DFT results

With PBE, we obtain for ordered GaSe0.5S0.5 (space group P63mc, no. 186) a computed minimum direct band gap of 1.148 eV.
With HSE06, we obtain for the (11-20) surface of LiSbO3 (space group R-3) (7.8 Å film) a computed minimum direct band gap of 3.811 eV.
With PBEsol, we obtain for the (11-20) surface plane of B2AlAsSb2 (space group P3m1, no. 156) (7.6 Å thick film) a computed minimum direct band gap of 0.653 eV.
Calculations on the (100) surface of orthorhombic ZnSiN2 (space group Pna21) (10.5 Å film) with PBE+D3(BJ) yield a computed minimum direct band gap of 2.083 eV.